Calculated properties

4H-SiC in P63mc, O on C's site next to a vacancy of Si, 4H polytype, charge 0, spin 1, on the hexagonal site of C and the quasi-cubic site of Si, about Cs symmetry, nucleus: Si with 4 C at 1.82 to 1.92 Å, 3.67 Å from the atom with the most spin
functional: hybrid DFT (HSE06)
remark: the isotropic part lacks core polarization
principal ²⁹Si hyperfine value (smallest in size): 10.5 MHz
principal ²⁹Si hyperfine value (middle in size): 10.6 MHz
principal ²⁹Si hyperfine value (largest in size): 10.7 MHz

α-quartz O2Si, (Vac_Si–As_Si) defect complex, charge 0, spin 1/2, about C1 symmetry, nucleus: Si with 4 O at 1.60 to 1.61 Å, 4.13 Å from the atom with the most spin
functional: hybrid DFT (HSE06)
remark: the isotropic part lacks core polarization
principal ²⁹Si hyperfine value (smallest in size): -0.34 MHz
principal ²⁹Si hyperfine value (middle in size): -0.37 MHz
principal ²⁹Si hyperfine value (largest in size): -1.11 MHz

diamond cubic Si in Fd-3m, Re on Si's site, charge +1, spin 1, about Td symmetry, nucleus: Si with 4 Si at 2.35 to 2.36 Å, 4.54 Å from the atom with the most spin, mean of 12 alike
functional: hybrid DFT (HSE06)
remark: a mean over unlike nuclei or directions; the isotropic part lacks core polarization
principal ²⁹Si hyperfine value (smallest in size): 0.52 MHz
principal ²⁹Si hyperfine value (middle in size): 1.06 MHz
principal ²⁹Si hyperfine value (largest in size): 1.13 MHz

beta-N4Si3, (H_i–Si_N) defect complex, charge -1, spin 1/2, on the N site with 3 Si at a mean 1.74 Å, about C1 symmetry, nucleus: Si with 1 H at 1.57 Å and 3 Si at 2.14 to 2.22 Å, part of the defect and with the most spin
functional: hybrid DFT (HSE06)
remark: this charge is never the stable one; the isotropic part lacks core polarization
principal ²⁹Si hyperfine value (smallest in size): -460 MHz
principal ²⁹Si hyperfine value (middle in size): -488 MHz
principal ²⁹Si hyperfine value (largest in size): -512 MHz

sinoite (N2OSi2), Fe_Si, charge -1, spin 5/2, about C1 symmetry, nucleus: Si with 1 O at 1.63 Å and 3 N at 1.67 to 1.74 Å, 2.99 Å from the atom with the most spin
functional: hybrid DFT (HSE06)
remark: the isotropic part lacks core polarization
principal ²⁹Si hyperfine value (smallest in size): -1.87 MHz
principal ²⁹Si hyperfine value (middle in size): -2.28 MHz
principal ²⁹Si hyperfine value (largest in size): -3.66 MHz

zinc-blende Si0.5Ge0.5 in F-43m, no. 216, (Vac_Si–P_Ge) defect complex, an ordered alloy, charge -2, spin 1/2, about Cs symmetry, nucleus: Si with 4 Ge at 2.41 to 2.47 Å, 2.47 Å from the atom with the most spin, mean of 2 alike
functional: hybrid DFT (HSE06)
remark: the isotropic part lacks core polarization
principal ²⁹Si hyperfine value (smallest in size): -51.8 MHz
principal ²⁹Si hyperfine value (middle in size): -54.0 MHz
principal ²⁹Si hyperfine value (largest in size): -75.1 MHz

zircon-type HfO4Si, (Vac_O–Vac_O) defect complex, charge +1, spin 1/2, about C2v symmetry, nucleus: Si with 4 O at 1.62 to 1.65 Å, 5.43 Å from the atom with the most spin, mean of 2 alike
functional: hybrid DFT (HSE06)
remark: the isotropic part lacks core polarization
principal ²⁹Si hyperfine value (smallest in size): -10.9 MHz
principal ²⁹Si hyperfine value (middle in size): -11.0 MHz
principal ²⁹Si hyperfine value (largest in size): -12.4 MHz